We ran ωB97M-V//ωB97X-D3(BJ) on gaseous YCp2Br (name: bromobis(cyclopentadienyl)yttrium) and found that its change in the cation's energy on relaxing from the neutral's geometry is -0.29 eV and its change in the anion's energy on relaxing from the neutral's geometry is -0.12 eV.
We ran ωB97M-V//ωB97X-D3(BJ) on gaseous MnCp(CO)(OH2) (name: aqua(carbonyl)(cyclopentadienyl)manganese) (remark: a ground state's spin is unsure) and found that its change in the cation's energy on relaxing from the neutral's geometry is -0.62 eV.
We ran ωB97M-V//ωB97X-D3(BJ) on gaseous W(CO)4(thf) (name: tetracarbonyl(tetrahydrofuran)tungsten) and found that its change in the cation's energy on relaxing from the neutral's geometry is -0.28 eV and its change in the anion's energy on relaxing from the neutral's geometry is -0.28 eV.
We ran ωB97M-V//ωB97X-D3(BJ) on gaseous LaCl2(OSiMe3) (name: dichloro(trimethylsiloxo)lanthanum) and found that its change in the cation's energy on relaxing from the neutral's geometry is -1.03 eV and its change in the anion's energy on relaxing from the neutral's geometry is -0.11 eV.
When gaseous Pt(CO)2(PMe3) (name: dicarbonyl(trimethylphosphine)platinum) is calculated with ωB97M-V//ωB97X-D3(BJ), the change in the cation's energy on relaxing from the neutral's geometry is -0.87 eV and the change in the anion's energy on relaxing from the neutral's geometry is -0.12 eV.
When gaseous PMe2(NEtMe) (name: (ethylmethylamino)dimethylphosphine) is calculated with ωB97M-V//ωB97X-D3(BJ), the change in the cation's energy on relaxing from the neutral's geometry is -1.04 eV.
We ran ωB97M-V//ωB97X-D3(BJ) on gaseous PtCl2(tmeda) (name: dichloro(tetramethylethylenediamine)platinum) and found that its change in the cation's energy on relaxing from the neutral's geometry is -0.16 eV.
We ran ωB97M-V//ωB97X-D3(BJ) on gaseous As(iPr)3 (name: triisopropylarsine) and found that its change in the cation's energy on relaxing from the neutral's geometry is -0.58 eV.